We ran r²SCAN on Zr4Mo (I4/m, no. 87) and found that its D(E) averaged from about 0.2 eV below to about 0.2 eV above EF is 1.169 states/eV per atom, its orientationally averaged unscreened plasma frequency is 4.146 eV, its intraband plasma energy for polarisation parallel to the basal plane is 3.996 eV, its Drude ħω_p (c-axis component) is 4.430 eV, its direction-averaged ρλ is 10.72 10⁻¹⁶ Ω m² and its basal-plane ρλ is 11.92 10⁻¹⁶ Ω m².
We ran SCAN on Cu2NiO2 (P-3m1, no. 164) and found that its D(E) averaged from about 0.2 eV below to about 0.2 eV above EF is 0.430 states/eV per atom, its spin polarization around the Fermi energy is 67.23 % and its maximum local spin moment is 1.433 μB.
When Hf2NbGe (P4/mmm, no. 123) is calculated with HISS, the D(E) averaged from about 0.2 eV below to about 0.2 eV above EF is 0.482 states/eV per atom and the average vF is 4.573 10⁵ m/s.
We ran HSE on zinc-blende cobalt mononitride (-3% [110] uniaxial strain) and found that its D(E) averaged from about 0.2 eV below to about 0.2 eV above EF is 0.567 states/eV per atom, its average vF is 5.887 10⁵ m/s, its energy relative to the unstrained structure is -0.551 meV per atom and its applied uniaxial stress (σ > 0 for tension) is -1.095 GPa.
When CaSn2 (Fd-3m, no. 227) is calculated with DFT-LDA (remark: doubtful), the D(E) averaged from about 0.2 eV below to about 0.2 eV above EF is 0.188 states/eV per atom.
When Lu3GeSe2 (Immm) (on the lattice of Sc3GeSe2) is calculated with optB86b-vdW, the D(E) averaged from about 0.2 eV below to about 0.2 eV above EF is 0.243 states/eV per atom.
When Ba2Au2Sn (Immm, no. 71) is calculated with LDA (VWN), the D(E) averaged from about 0.2 eV below to about 0.2 eV above EF is 0.366 states/eV per atom.
When diiron carbide (I4/mcm, no. 140) (at the lattice parameters of Fe2B) is calculated with WC, the D(E) averaged from about 0.2 eV below to about 0.2 eV above EF is 0.768 states/eV per atom, the spin polarization around the Fermi energy is -37.37 % and the maximum local spin moment is 1.998 μB.
When Ba2SbZnN (P4/mmm, no. 123) is calculated with MS0 (remark: doubtful), the D(E) averaged from about 0.2 eV below to about 0.2 eV above EF is 0.516 states/eV per atom.
We ran r²SCAN on TaRuIrCu (Pmmm, no. 47) and found that its D(E) averaged from about 0.2 eV below to about 0.2 eV above EF is 0.877 states/eV per atom, its average vF is 2.844 10⁵ m/s, its orientationally averaged unscreened plasma frequency is 4.619 eV and its direction-averaged ρλ is 9.377 10⁻¹⁶ Ω m².
We ran HSE on CaLa2Ir (R3m, no. 160) and found that its D(E) averaged from about 0.2 eV below to about 0.2 eV above EF is 0.824 states/eV per atom, its average vF is 3.586 10⁵ m/s, its arithmetic mean of the Voigt and Reuss shear moduli is 10.93 GPa, its Young's modulus E in the Hill approximation is 28.70 GPa, its elastic stiffness constant C11 is 55.53 GPa and its elastic stiffness constant C12 is 24.36 GPa.
When ZrN (P-62m) (+1.2% biaxial strain in the (0001) plane) is calculated with HSE, the D(E) averaged from about 0.2 eV below to about 0.2 eV above EF is 0.581 states/eV per atom, the energy relative to the unstrained structure is 5.285 meV per atom and the average in-plane stress (σxx + σyy)/2 (tensile > 0) is 4.996 GPa.
We ran GGA-PBEsol on MnGa2Al6 (P-62m, no. 189) (remark: doubtful) and found that its D(E) averaged from about 0.2 eV below to about 0.2 eV above EF is 0.335 states/eV per atom.
We ran WC on CMo2 (P-3m1) (+1.5% biaxial strain in the (10-10) plane) and found that its D(E) averaged from about 0.2 eV below to about 0.2 eV above EF is 0.501 states/eV per atom, its average vF is 6.105 10⁵ m/s, its energy relative to the unstrained structure is 9.671 meV per atom and its average in-plane stress (σxx + σyy)/2 (tensile > 0) is 8.101 GPa.
When Sc2Zr2Cu (I4/mmm, no. 139) is calculated with GGA-PBEsol, the D(E) averaged from about 0.2 eV below to about 0.2 eV above EF is 1.297 states/eV per atom, the arithmetic mean of the Voigt and Reuss shear moduli is 36.37 GPa, the Young's modulus E in the Hill approximation is 95.57 GPa, the elastic stiffness constant C11 is 147.2 GPa, the elastic stiffness constant C12 is 43.34 GPa and the elastic stiffness constant C13 is 69.72 GPa.
We ran r²SCAN on SrPd2As2 (I4/mmm) and found that its D(E) averaged from about 0.2 eV below to about 0.2 eV above EF is 0.377 states/eV per atom.